Calculated properties

Within r2SCAN + spin-orbit coupling, Rh2Ba6AsI3 in No. 12 is found to have a valence spin splitting of 0.00 meV, a valence spin splitting coefficient α of 0.00 eV Å, a conduction spin splitting of 0.00 meV and a conduction spin splitting coefficient α of 0.00 eV Å.
the potassium mercury indium chloride KHgInCl6 in No. 163 was studied in r2SCAN + spin-orbit coupling, where its valence spin splitting equals 0.00 meV, its valence spin splitting coefficient α equals 0.00 eV Å, its conduction spin splitting equals 0.00 meV and its conduction spin splitting coefficient α equals 0.00 eV Å.
Within r2SCAN + spin-orbit coupling, PbZr3O8 in I-42m is found to have a valence spin splitting of 0.00 meV and a conduction spin splitting of 0.00 meV.
HfTiO4 in P1 was studied in r2SCAN + spin-orbit coupling, where its valence spin splitting equals 0.00 meV and its conduction spin splitting equals 6 meV.
Within r2SCAN + spin-orbit coupling, the sodium phosphide Na3P4 in No. 167 is found to have a valence spin splitting of 0.00 meV, a valence spin splitting coefficient α of 0.00 eV Å, a conduction spin splitting of 0.00 meV and a conduction spin splitting coefficient α of 0.00 eV Å.
CsLa2AgS4 in Cmcm was studied in r2SCAN + spin-orbit coupling, where its valence spin splitting equals 0.00 meV, its valence spin splitting coefficient α equals 0.00 eV Å, its conduction spin splitting equals 0.00 meV and its conduction spin splitting coefficient α equals 0.00 eV Å.
Within r2SCAN + spin-orbit coupling, 4H-aluminum nitride is found to have a valence spin splitting of 0.00 meV and a conduction spin splitting of 0.00 meV.
Within r2SCAN + spin-orbit coupling, Ag2SrBaS2F2 in No. 99 is found to have a valence spin splitting of 0.00 meV and a conduction spin splitting of 0.00 meV.
ordered Cd0.5Zn0.5O in No. 33 was studied in r2SCAN + spin-orbit coupling, where its valence spin splitting equals 0.00 meV, its valence spin splitting coefficient α equals 0.08 eV Å and its conduction spin splitting equals 0.00 meV.
the lutetium molybdenum oxide Lu2MoO6 in No. 15 was studied in r2SCAN + spin-orbit coupling, where its valence spin splitting equals 0.00 meV, its valence spin splitting coefficient α equals 0.00 eV Å, its conduction spin splitting equals 0.00 meV and its conduction spin splitting coefficient α equals 0.00 eV Å.
the sodium copper hafnium sulfide NaCuHfS3 in No. 11 was studied in r2SCAN + spin-orbit coupling, where its valence spin splitting equals 0.00 meV, its valence spin splitting coefficient α equals 0.00 eV Å, its conduction spin splitting equals 0.00 meV and its conduction spin splitting coefficient α equals 0.00 eV Å.
Within r2SCAN + spin-orbit coupling, Rb3I2Cl in P-3m1 is found to have a valence spin splitting of 0.00 meV, a valence spin splitting coefficient α of 0.00 eV Å, a conduction spin splitting of 0.00 meV and a conduction spin splitting coefficient α of 0.00 eV Å.
Rb2CaCdSb2 in Ibam was studied in r2SCAN + spin-orbit coupling, where its valence spin splitting equals 0.00 meV, its valence spin splitting coefficient α equals 0.00 eV Å, its conduction spin splitting equals 0.00 meV and its conduction spin splitting coefficient α equals 0.00 eV Å.
Within r2SCAN + spin-orbit coupling, Ba3PbTe4 in Pmmm is found to have a valence spin splitting of 0.00 meV, a valence spin splitting coefficient α of 0.00 eV Å, a conduction spin splitting of 0.00 meV and a conduction spin splitting coefficient α of 0.00 eV Å.
Within r2SCAN + spin-orbit coupling, C10H22Br2N2 in No. 15 is found to have a valence spin splitting of 0.00 meV, a valence spin splitting coefficient α of 0.00 eV Å, a conduction spin splitting of 0.00 meV and a conduction spin splitting coefficient α of 0.00 eV Å.
Within r2SCAN + spin-orbit coupling, C10H14Cl6N4Sn in No. 2 is found to have a valence spin splitting of 0.00 meV, a valence spin splitting coefficient α of 0.00 eV Å, a conduction spin splitting of 0.00 meV and a conduction spin splitting coefficient α of 0.00 eV Å.